Simulation summary

optB88-vdW//rev-vdW-DF2 predicts that CHCHO* → CHCO* + H* on Rh(100) (remark: the same calculation in rev-vdW-DF2 missed its lab check) has an intrinsic activation energy of the surface step, from the adsorbed reactant of 0.72 eV.
r2SCAN+rVV10//rev-vdW-DF2 predicts that RuCl2(CO)3(ads) → RuCl(CO)3(ads) + Cl(ads) on Ru(0001) at a B precoverage of 23.6 nm⁻² (1.02 nm² of surface per periodic cell) (remark: the same calculation in rev-vdW-DF2 missed its lab check on clean surfaces' barriers; the surface itself rearranges; the layer has a lower arrangement that the search missed; the saddle has no imaginary mode on a rigid slab; the search may have missed a lower arrangement of the layer; further bonds break past the saddle) has an intrinsic activation energy of the surface step, from the adsorbed reactant of 0.32 eV.